When the reaction Si-O + H2 → Si-H + H-O of one molecule with one Si-O bond in a-SiOC (9 at.% C, H-free, Si₄₂C₁₀O₆₄ supercell) (cleavage of one 1.68 Å bond chosen for a low-lying product, between an attacked Si bonded to 3 O and 1 C and a leaving O bridging 2 Si at an angle of 125°) is calculated with r²SCAN+rVV10 (remark: this method missed its lab check on reaction energies; the glass is a bond-switching model), the reaction free energy (25 °C, 1 bar of each gas) is 0.10 eV, the reaction free energy (400 °C, 1 bar of each gas) is 0.55 eV and the reaction free energy (900 °C, 1 bar of each gas) is 1.14 eV.
We ran r²SCAN+rVV10 on the reaction Si-N + H2S → Si-SH + H-N of one molecule with one Si-N bond in amorphous Si₃N₄ network (local geometry of one bond selected for a low transition state: length 1.78 Å, Si–N–Si angles involving it 108° and 112°, 4 N nearest neighbours at the attacked Si, 3 Si at the leaving N) (remark: this method missed its lab check on reaction energies; a learned potential made the glass; other bonds change too; the molecule splits at another bond first; the attacked bond doesn't fully break) and found that its reaction free energy (25 °C, 1 bar of each gas) is 3.07 eV, its reaction free energy (400 °C, 1 bar of each gas) is 3.77 eV and its reaction free energy (900 °C, 1 bar of each gas) is 4.67 eV.
When the reaction Si-CH3 + CH3OH → Si-OCH3 + CH4 of one molecule with one Si-CH3 bond in amorphous Si₃₆N₂₂C₂₈H₅₄ (SiCN:H, [H] = 39 at.%) (one bond of length 1.86 Å, chosen for low product energy, between the attacked Si (bound to 1 H, 2 N and 1 C) and the departing C (bound to 3 H and 1 Si, at 105°, 107° and 120° to the bond)) is calculated with r²SCAN+rVV10 (remark: this method missed its lab check on reaction energies; the glass is a bond-switching model), the ΔG_r (byproduct removed to the gas phase, T = 25 °C, p_i = 1 bar for every gas) is -1.50 eV, the ΔG_r (byproduct removed to the gas phase, T = 400 °C, p_i = 1 bar for every gas) is -1.42 eV and the ΔG_r (byproduct removed to the gas phase, T = 900 °C, p_i = 1 bar for every gas) is -1.31 eV.
When the reaction In-O + HF → In-F + H-O of one molecule with one In-O bond in amorphous In₂O₃ network (one representative bond of length 2.3 Å between the attacked In (bound to 7 O) and the departing O (bound to 4 In, at 99°, 107° and 121° to the bond)) is calculated with r²SCAN+rVV10 (remark: this method missed its lab check on reaction energies; a learned potential made the glass; other bonds change too; the search is unsure in glasses with a metal; the molecule falls apart with no barrier), the reaction free energy (25 °C, 1 bar of each gas) is 0.22 eV, the reaction free energy (400 °C, 1 bar of each gas) is 0.78 eV and the reaction free energy (900 °C, 1 bar of each gas) is 1.50 eV.
We ran r²SCAN+rVV10 on the reaction Si-O + HF → Si-F + H-O of one molecule with one Si-O bond in amorphous Hf₂Si₂O₅N₂ network (at one 1.6 Å bond picked for a low transition state, with the attacked Si bonded to 3 O and 1 N, and the leaving O to 1 Si and 1 Hf at an angle of 137° to the bond) (remark: this method missed its lab check on reaction energies; a learned potential made the glass; other bonds change too; the search is unsure in glasses with a metal; the attacked bond doesn't fully break) and found that its reaction free energy (25 °C, 1 bar of each gas) is -0.36 eV, its reaction free energy (400 °C, 1 bar of each gas) is 0.21 eV and its reaction free energy (900 °C, 1 bar of each gas) is 0.95 eV.
We ran r²SCAN+rVV10 on the reaction Si-CH3 + NH3 → Si-NH2 + CH4 of one molecule with one Si-CH3 bond in organosilicate glass (SiCOH) with one methyl group to three Si (modelled as Si30C10O55H30) (at one 1.83 Å bond picked as typical, with the attacked Si bonded to 3 O and 1 C, and the leaving C to 3 H and 1 Si at angles of 109°, 111° and 112° to the bond) (remark: this method missed its lab check on reaction energies; the glass is a bond-switching model) and found that its ΔG_r (byproduct removed to the gas phase, T = 25 °C, p_i = 1 bar for every gas) is -0.67 eV, its ΔG_r (byproduct removed to the gas phase, T = 400 °C, p_i = 1 bar for every gas) is -0.65 eV and its ΔG_r (byproduct removed to the gas phase, T = 900 °C, p_i = 1 bar for every gas) is -0.62 eV.
When the reaction Si-CH3 + H2O → Si-OH + CH4 of one molecule with one Si-CH3 bond in a-SiC:H (42 at.% H, Si₄₀C₄₄H₆₀) (for one 1.85 Å bond chosen for a low-energy transition state, attacked Si bonded to 4 C, leaving C bonded to 3 H and 1 Si at 105°, 111° and 116° to that bond) is calculated with r²SCAN+rVV10 (remark: this method missed its lab check on reaction energies; the glass is a bond-switching model), the ΔG_r (byproduct removed to the gas phase, T = 25 °C, p_i = 1 bar for every gas) is -1.36 eV, the ΔG_r (byproduct removed to the gas phase, T = 400 °C, p_i = 1 bar for every gas) is -1.33 eV and the ΔG_r (byproduct removed to the gas phase, T = 900 °C, p_i = 1 bar for every gas) is -1.29 eV.
When the reaction B-C + H2 → B-H + H-C of one molecule with one B-C bond in SiBCN (amorphous, 8 at% H, model formula Si₂₈B₂₄N₅₄C₈H₁₀) (one typical scissile bond (1.55 Å), attack at B bearing 2 N and 1 C, leaving-group C attached to 2 B and 2 Si at 99°, 111° and 118° to the scissile bond) is calculated with r²SCAN+rVV10 (remark: this method missed its lab check on reaction energies; the glass is a bond-switching model; this glass's gap and easiest reactions may be those of defects), the reaction free energy (25 °C, 1 bar of each gas) is 1.70 eV, the reaction free energy (400 °C, 1 bar of each gas) is 2.20 eV and the reaction free energy (900 °C, 1 bar of each gas) is 2.88 eV.
When the reaction Zn-O + H2O → Zn-OH + H-O of one molecule with one Zn-O bond in amorphous InGaZnO₄ network (one typical scissile bond of 1.98 Å, first coordination shell of the attacked Zn: 4 O, of the leaving O: 3 Zn, 1 In at 86°, 109° and 114° from the bond) is calculated with r²SCAN+rVV10 (remark: this method missed its lab check on reaction energies; a learned potential made the glass; other bonds change too; the search is unsure in glasses with a metal; the molecule falls apart with no barrier; includes a lasting rearrangement of the glass), the reaction free energy (25 °C, 1 bar of each gas) is 1.25 eV, the reaction free energy (400 °C, 1 bar of each gas) is 1.90 eV and the reaction free energy (900 °C, 1 bar of each gas) is 2.73 eV.
We ran r²SCAN+rVV10 on the reaction B-O + NH3 → B-NH2 + H-O of one molecule with one B-O bond in B- and P-doped silica glass with B:P:Si = 3:2:14 (simulated as Si₂₈B₆P₄O₇₅) (one site chosen for a low-lying TS, bond length 1.37 Å, attacked B neighbors: 3 O, leaving O neighbors: 1 B + 1 Si, B–O–Si angle: 144°) (remark: this method missed its lab check on reaction energies; the glass is a bond-switching model) and found that its reaction free energy (25 °C, 1 bar of each gas) is 0.83 eV, its reaction free energy (400 °C, 1 bar of each gas) is 1.49 eV and its reaction free energy (900 °C, 1 bar of each gas) is 2.32 eV.
When the reaction Si-H + HF → Si-F + H2 of one molecule with one Si-H bond in silicon-rich hydrogenated amorphous silicon nitride (SiN:H) with 13% H (modelled as Si52N56H16) (at one 1.49 Å bond picked for a low product, with the attacked Si bonded to 1 H and 3 N, and the leaving H to 1 Si) is calculated with r²SCAN+rVV10 (remark: this method missed its lab check on reaction energies; the glass is a bond-switching model), the ΔG_r (byproduct removed to the gas phase, T = 25 °C, p_i = 1 bar for every gas) is -1.66 eV, the ΔG_r (byproduct removed to the gas phase, T = 400 °C, p_i = 1 bar for every gas) is -1.58 eV and the ΔG_r (byproduct removed to the gas phase, T = 900 °C, p_i = 1 bar for every gas) is -1.50 eV.
When the reaction Si-OH + NH3 → Si-NH2 + H2O of one molecule with one Si-OH bond in amorphous SiO2 with one OH group to six Si (modelled as Si36O75H6) (at one 1.62 Å bond picked for a low product, with the attacked Si bonded to 4 O, and the leaving O to 1 H and 1 Si at an angle of 114° to the bond) is calculated with r²SCAN+rVV10 (remark: this method missed its lab check on reaction energies; the glass is a bond-switching model), the ΔG_r (byproduct removed to the gas phase, T = 25 °C, p_i = 1 bar for every gas) is 0.40 eV, the ΔG_r (byproduct removed to the gas phase, T = 400 °C, p_i = 1 bar for every gas) is 0.38 eV and the ΔG_r (byproduct removed to the gas phase, T = 900 °C, p_i = 1 bar for every gas) is 0.36 eV.
We ran r²SCAN+rVV10 on the reaction Si-Si + HF → Si-F + H-Si of one molecule with one Si-Si bond in hydrogenated amorphous silicon, with 10% H (modelled as H12Si108) (at one 2.37 Å bond picked as typical, with the attacked Si bonded to 4 Si, and the leaving Si to 4 Si at angles of 90°, 96° and 116° to the bond) (remark: this method missed its lab check on reaction energies; a learned potential made the glass; some cells of the glass have a lower form) and found that its reaction free energy (25 °C, 1 bar of each gas) is -0.04 eV, its reaction free energy (400 °C, 1 bar of each gas) is 0.52 eV and its reaction free energy (900 °C, 1 bar of each gas) is 1.25 eV.
We ran r²SCAN+rVV10 on the reaction Si-F + HBr → Si-Br + HF of one molecule with one Si-F bond in FSG (SiOF) with 7 at.% F (modeled as Si₃₆F₈O₆₈) (r(Si–F) = 1.59 Å, one bond selected for low E_TS, attacked Si CN = 1 (F) + 3 (O), leaving F CN = 1 (Si)) (remark: this method missed its lab check on reaction energies; the glass is a bond-switching model) and found that its ΔG_r (byproduct removed to the gas phase, T = 25 °C, p_i = 1 bar for every gas) is 0.67 eV, its ΔG_r (byproduct removed to the gas phase, T = 400 °C, p_i = 1 bar for every gas) is 0.68 eV and its ΔG_r (byproduct removed to the gas phase, T = 900 °C, p_i = 1 bar for every gas) is 0.68 eV.
We ran r²SCAN+rVV10 on the reaction Al-N + HF → Al-F + H-N of one molecule with one Al-N bond in amorphous AlN network (one 2.09 Å bond, chosen for its low-lying saddle point, between the attacked Al (bonded to 4 N) and the leaving N (bonded to 4 Al, at 107°, 107° and 130° to the bond)) (remark: this method missed its lab check on reaction energies; a learned potential made the glass; other bonds change too; the search is unsure in glasses with a metal; the molecule falls apart with no barrier) and found that its reaction free energy (25 °C, 1 bar of each gas) is -1.65 eV, its reaction free energy (400 °C, 1 bar of each gas) is -1.05 eV and its reaction free energy (900 °C, 1 bar of each gas) is -0.27 eV.
When the reaction Si-O + H2O → Si-OH + H-O of one molecule with one Si-O bond in amorphous HfSiO₄ network (single typical site: bond length 1.62 Å, Si under attack with 4 O neighbors, departing O with 2 Si neighbors and a bond angle of 140°) is calculated with r²SCAN+rVV10 (remark: this method missed its lab check on reaction energies; a learned potential made the glass; other bonds change too; the search is unsure in glasses with a metal), the reaction free energy (25 °C, 1 bar of each gas) is 0.69 eV, the reaction free energy (400 °C, 1 bar of each gas) is 1.32 eV and the reaction free energy (900 °C, 1 bar of each gas) is 2.11 eV.